Simulation summary

When the AbC BaC structure of the antiparallel (AP) bilayer with CdCl2 above ZrSe2 (stacking notation starts at the bottom, capitals mark anions, common in-plane lattice imposed on the layers) is calculated with LDA (remark: not checked against measurements), the stacking energy with respect to AbC AcB is 13.76 meV per unit cell, the vertical distance between the nearest atomic planes of adjacent layers is 2.978 Å, the electrostatic potential difference (vacuum above minus vacuum below) is 42.3 mV, the rigid-layer shear mode frequency is 12.6 cm-1 and the LB mode frequency (rigid-layer approximation) is 31.7 cm-1.

We ran r2SCAN+rVV10 on an antiparallel bilayer of CdI2-type CaCl2 in AbC CbA stacking (sites lettered from the bottom, anions in capitals) (remark: not checked against measurements) and found that its stacking energy with respect to AbC AcB is 65.48 meV per unit cell and its vertical distance between the nearest atomic planes of adjacent layers is 3.717 Å.